DFT results

According to r²SCAN, a complex of a native O interstitial and Al on the Ga site in ZnGaInO4 (P2/m) (Ga/Zn row ordering, q = -2) (remark: such values missed their lab check, which had only other elements) has a Ga 2p binding energy shift relative to defect-free bulk in the initial-state approximation (single atom 1.9 Å from the defect centre) of -1.04 eV, a Zn 2p binding energy shift relative to defect-free bulk in the initial-state approximation (single atom 2.0 Å from the defect centre) of -0.91 eV, a Zn 2p binding energy shift relative to defect-free bulk in the initial-state approximation (single atom 2.1 Å from the defect centre) of -0.90 eV, a Zn 2p binding energy shift relative to defect-free bulk in the initial-state approximation (single atom 3.8 Å from the defect centre) of -0.91 eV and a Zn 2p binding energy shift relative to defect-free bulk in the initial-state approximation (single atom 4.0 Å from the defect centre) of -0.80 eV.
According to r²SCAN, an interstitial C atom in β-Ga2O3 (C2/m) (in the q = +2 charge state) (remark: such values missed their lab check, which had only other elements) has a Ga 2p binding energy shift relative to defect-free bulk in the initial-state approximation (single atom 2.0 Å from the defect centre) of 0.87 eV, an initial-state Ga 2p BE shift vs. pristine bulk (one atom at 2.8 Å from the defect center, lower-valued of 2 distinct environments there) of 0.99 eV, an average initial-state Ga 2p core-level shift (CLS, binding-energy scale) from pristine bulk for 2 atoms in the shell 2.8 Å from the defect center, higher in value of the shell's 2 environments of 1.19 eV, a Ga 2p binding energy shift relative to defect-free bulk in the initial-state approximation (single atom 3.0 Å from the defect centre) of 0.66 eV, an initial-state Ga 2p BE shift vs. pristine bulk (one atom at 3.2 Å from the defect center, lower-valued of 2 distinct environments there) of 0.73 eV and a Ga 2p BE(defective) − BE(pristine), initial state only, single atom, higher-valued of 2 kinds of site at 3.2 Å from the defect centre of 0.94 eV.